Computed values

compound	space group	method	remark	enthalpy of mixing ΔH_mix from the P2/m end members SrCaSn2Te4 and SrCaSn2S4 [meV atom⁻¹]
SrCaSn2Te2S2	P2/m	r2SCAN	doubtful: the cell and its end members may not have kept one structure	115.6